Computed values

1. o-HfO₂ [No. 29], Oᵢ–Ti_{Hf} center, charge -1, spin 1/2, about C1 symmetry, nucleus: Hf with 8 O at 2.08 to 2.46 Å, 2.09 Å from the atom with the most spin: DD-PBE0 on HSE06 geometries (remark: this charge is never the stable one; the electron may be partly the host's own; the isotropic part lacks core polarization) isotropic ¹⁷⁷Hf hyperfine coupling a -22.9 MHz, axial ¹⁷⁷Hf hyperfine coupling b (A∥ = a + 2b) 0.83 MHz
2. indium zinc oxide (amorphous, 5 In per 1 Zn), In atom (bonded to 6 O; 3.47 Å from the defect) at an O vacancy holding two H (charge 0; as two H on metals; the missing O was bonded to 3 In; nearest metals In at 2.0 Å, In at 2.3 Å, In at 2.5 Å, Zn at 2.9 Å and In at 3.4 Å): LAK on r2SCAN geometries (remark: such values missed their lab check, which had only other elements; a learned potential made the glass) quadrupole coupling C_Q of ¹¹⁵In 182 MHz
3. β-Ga₂O₃ [No. 12], Hᵢ–V_{Ga} center, Ga site surrounded by 4 O atoms averaging 1.84 Å away, m_tot(q = +1) = 1 μB, m_tot(q = 0) = 2 μB, q = +1 not in its ground-state configuration: HSE06 (remark: may be a broken-symmetry spin state; one charge is never the lowest (negative U); the spin is unsure) transition level above valence band (+1/0) 0.94 eV, transition level below conduction band (+1/0) 3.26 eV
4. (101) surface of α-cristobalite SiO₂ with 4.9 Q³ silanols/nm², band of the bend of OH bonded to Hf and Si (one mode per cell) at the reacting site after the step O-HfCl(OH)2* + H2O → O-Hf(OH)3* + HCl (earlier: HfCl4 binds at O-H and loses Cl as HCl, then H2O replaces the grafted group's Cl with OH, releasing HCl (twice)), cell area 1.6 nm²: PBEsol (remark: not checked against measurements; the product may have lower forms; rough, from few k-points) infrared intensity (per cell, summed over both in-plane directions) 340 km/mol
5. indium gallium oxide (amorphous, 1 In per 5 Ga), O atom (bonded to 1 In and 2 Ga; 3.05 Å from the defect) at interstitial H (charge -1; as H on metal; nearest metals Ga at 1.5 Å, Ga at 3.0 Å, Ga at 3.0 Å, Ga at 3.2 Å and Ga at 3.3 Å): r2SCAN (remark: such values missed their lab check; a learned potential made the glass; usually not the lowest form at this charge) quadrupole coupling C_Q of ¹⁷O 5.80 MHz, field-gradient asymmetry η 0.45
6. HfZrO4 [Pc], Si on Hf's site next to a vacancy of O, polar orthorhombic phase, Hf and Zr in alternate (001) planes, charge -1, at a 3-fold site of O, C1 symmetry: HSE06 at r2SCAN's lattice mean distance from Si to 2 O neighbours (for the defect's Si) 1.723 Å
7. H at an interstitial site in low-density amorphous InGaZnO₄, ρ = 4.75 g cm⁻³, structure 3, 168 atoms per cell, EF = EC, μ = ½E(H₂): DD-PBE0 (remark: a learned potential made the glass; not checked against measurements) formation energy at the most stable site (charge -1, as a hydroxyl beside two trapped electrons) -0.78 eV
8. rutile GeO2 [P42/mnm], Pt on Ge's site, charge 0, atom: Ge with 6 O at 1.86 to 1.92 Å, 2.9 Å from the defect: PBEsol ΔSCF on r2SCAN geometries (remark: such values missed their lab check) core-level Ge 2p binding-energy shift (relative to the perfect crystal) -0.16 eV
9. 4H-SiC [P63mc], Al on Si's site next to Cl on C's site, 4H polytype, charge -1, spin 1/2, on the hexagonal site of C and the quasi-cubic site of Si, about C1 symmetry: PBEsol on HSE06 geometries net spin on all the Al atoms 0.00 electrons, net spin on all the C atoms 0.31 electrons, net spin on all the Cl atoms 0.02 electrons, net spin on all the Si atoms 0.67 electrons
10. c-In₂O₃, V_{In}–Mg_{In} center, on In bonded to 6 O at 2.18 Å on average and In bonded to 6 O at 2.19 Å on average, magnetization 2 μB per cell at charge 0 and 1 μB per cell at charge -1: DD-r2SCAN (remark: such values missed their lab check) vertical photoionization energy (electron release from charge -1) 2.89 eV
11. hydroxylated monoclinic ZrO₂(1̄11) with 4.5 bridging OH per nm², ordered monolayer of the silanetriol C12H28O3Si (O-H* + R-Si(OH)3 → O-Si(OH)2R* + H2O, R = dodecyl), 2.25 molecules per square nanometre, with 1 in the computational cell: BEEF-vdW on rev-vdW-DF2 geometries (remark: this kind of calculation missed its lab check; such changes were mostly too negative; the silanes aren't cross-linked; protons moved, so the layer isn't quite the equation's product; includes a rearrangement of the surface) change in work function on coating (the step in the vacuum level, with no band bending) -0.60 eV
12. cassiterite (SnO₂), Hᵢ–In_{Sn} center, charge +1, spin 1/2, about C1 symmetry, nucleus: Sn with 6 O at 2.00 to 2.17 Å, 2.17 Å from the atom with the most spin: HSE06 (remark: the isotropic part lacks core polarization) principal ¹¹⁹Sn hyperfine value (smallest in size) 103 MHz, principal ¹¹⁹Sn hyperfine value (middle in size) 107 MHz, principal ¹¹⁹Sn hyperfine value (largest in size) 119 MHz
13. Cu [No. 225], cleavage through a sheet of Bi on Cu sites in the (111) plane, Bi coverage 6.03 atoms nm⁻² or 1 per 3 primitive 1×1 cells, no net cell charge, cleavage through a 2.06 Å interlayer gap: r2SCAN (remark: this method missed its lab check; the guests by themselves already part the crystal) change in the relaxed work of separation per Bi atom (its segregation energy from the crystal to the new surface, negative if it embrittles) -2.22 eV, relative change in the relaxed work of separation (from the pure crystal's) -68.0 %
14. gallium zinc oxide (amorphous, 1 Ga per 2 Zn), Ga atom (bonded to 6 O; to 5 O without the defect; 2.44 Å from the defect) at interstitial H (charge -1; as a hydroxyl; nearest metals Ga at 2.4 Å, Ga at 2.6 Å, Zn at 2.6 Å, Zn at 2.8 Å and Zn at 3.0 Å): r2SCAN (remark: not checked against measurements; a learned potential made the glass; metals trap two of the electrons, and in HSE06 such forms are almost never as stable as charge +1; without the cell's charged background, about 0.2 eV higher per unit of positive charge; with the core hole its sign may differ) initial-state Ga 1s binding-energy shift (relative to its element's mean in the defect-free film) 0.21 eV, initial-state Ga 1s binding-energy shift (relative to the same atom without the defect) 0.02 eV
15. the aqueous cleavage of the Si-O bond of Si(OSiH3)F2-OSiH3 (a cluster model of SiO2) by water, no further explicit waters, etchant at 1 mol/L, direct path with no adduct: PBE0-D3(BJ)/SMD//B3LYP-D4 (remark: this method missed its lab check) Gibbs energy barrier at 25 °C (largest rise from the reactants or any minimum reached first) 123.1 kJ/mol, log10 of the Eyring rate per bond in s⁻¹ (25 °C, in pure water) -8.8
16. amorphous SrTiO3, reaction Ti-O + NH3 → Ti-NH2 + H-O of one molecule with one Ti-O bond, lowest found in a search over such bonds: r2SCAN on r2SCAN+rVV10 geometries (remark: the same calculation in r2SCAN+rVV10 missed its lab check on reaction energies; a learned potential made the glass; the search is unsure in glasses with a metal; the attacked bond doesn't fully break) reaction energy (from the free gas and the empty glass, negative if favourable) 0.22 eV
17. gallium zinc oxide (amorphous, 2 Ga per 1 Zn), O atom (bonded to 1 Ga and 2 Zn at 1.85 to 1.94 Å), melt-quench model no. 8, without defects: LAK on r2SCAN geometries (remark: such values missed their lab check; a learned potential made the glass) quadrupole coupling C_Q of ¹⁷O 4.66 MHz
18. Si–C bond cleavage in the low-k organosilicate cluster model Si(OH)F₂–CH₃ by OH⁻ with N(CH₃)₄⁺ in aqueous solution, associative route in 1 M pre-associated etchant with 3 extra explicit solvent waters: ωB97M-V/C-PCM//B3LYP-D4 (remark: this method missed its lab check) Gibbs energy of the reactant complex relative to the separated reactants (25 °C) -37.6 kJ/mol, Gibbs energy of the first transition state relative to the separated reactants (Si-O forms and 2 H transfers, 25 °C) 18.5 kJ/mol, Gibbs energy of the intermediate relative to the separated reactants (adduct, 25 °C) -44.9 kJ/mol, Gibbs energy of the second transition state relative to the separated reactants (Si-C breaks and H transfer, 25 °C) 100.7 kJ/mol, Gibbs energy of the product complex relative to the separated reactants (25 °C) -143.0 kJ/mol
19. amorphous Y2O3, reaction Y-O + H2 → Y-H + H-O of one molecule with one Y-O bond, at one 2.29 Å bond picked for a low transition state, with the attacked Y bonded to 6 O, and the leaving O to 3 Y at angles of 104° and 151° to the bond: PBE0-D3(BJ) on r2SCAN+rVV10 geometries (remark: a learned potential made the glass; the attacked bond doesn't fully break) theoretical gap of the cell at Γ (at the transition state) 5.99 eV, theoretical gap of the cell at Γ (in the product) 5.71 eV
20. aqueous conversion of [Zr(C4H3O6)(OH)2(H2O)2]⁻ (capped trigonal prismatic, singlet, ligand bound by 1 alcohol O, 1 alcohol OH and 1 carboxyl O, protonated at coordinated alcohol O) to [Zr(C4H4O6)(OH)3(H2O)2]⁻ (octahedral, singlet, ligand bound by 1 carboxyl O, protonated at alcohol O ×2), balanced by liquid water; ligand, in any protonation state: L-tartrate: ωB97M-V/SMD//B3LYP-D4 with 12 explicit outer waters and a learned potential's vibrations (remark: not checked against measurements; unsure by about 10 kJ/mol) standard Gibbs energy change at 25 °C 36.0 kJ/mol
21. polar orthorhombic (Pca2_1) Hf₀.₅Zr₀.₅O₂, Ga on 3.12% of cation sites, Sc on 3.12% of cation sites, compensating O vacancies on 1.56% of O sites, cell and ions relaxed to zero stress, single Hf₁₅Zr₁₅GaScO₆₃ SQS cell, single-domain state, 1 along the long axis, 3 along P measured from the fluorite phase: r2SCAN+rVV10 (remark: not checked against measurements) elastic constant C44 80 GPa, elastic constant C55 79 GPa, elastic constant C66 117 GPa
22. α-Al₂O₃, Y_{Al}–La_{Al} center, charge +1, spin 1/2, about C1 symmetry, nucleus: O with 3 Al at 1.87 to 1.97 Å, 1 O at 2.12 Å and 1 Y at 2.51 Å, with the most spin: DD-PBE0 on HSE06 geometries isotropic ¹⁷O hyperfine coupling a -68.8 MHz, axial ¹⁷O hyperfine coupling b (A∥ = a + 2b) -81.5 MHz, quadrupole coupling eQVzz/h of ¹⁷O -7.85 MHz, net spin on the atom (in its Voronoi cell) 0.494 electrons
23. aqueous-phase Si–Cl bond breaking by F⁻ attack on a Si(SiH₃)₃–Cl cluster representing silicon after halogen etching, 6 additional explicit water molecules, 1 M etchant, associative mechanism: ωB97M-V/SMD//B3LYP-D4 (remark: this method missed its lab check; no saddle was found, so a constrained structure stands in for it) Gibbs energy of the second transition state relative to the separated reactants (Si-Cl breaks, 25 °C) -27.4 kJ/mol
24. amorphous 4:2:3 indium-gallium-zinc oxide, O atom (bonded to 4 Zn; 3.37 Å from the defect) at an O vacancy with one H 2.7 Å away (charge -1; as H on metal; the missing O was bonded to 1 In, 1 Ga and 1 Zn; the metals nearest to the vacant site are Zn at 1.8 Å, In at 1.8 Å, In at 2.8 Å, In at 2.9 Å and Ga at 3.1 Å): r2SCAN (remark: such values missed their lab check; a learned potential made the glass; metals trap two of the electrons, and in HSE06 such forms are almost never as stable as charge +1) quadrupole coupling C_Q of ¹⁷O -3.10 MHz, field-gradient asymmetry η 0.48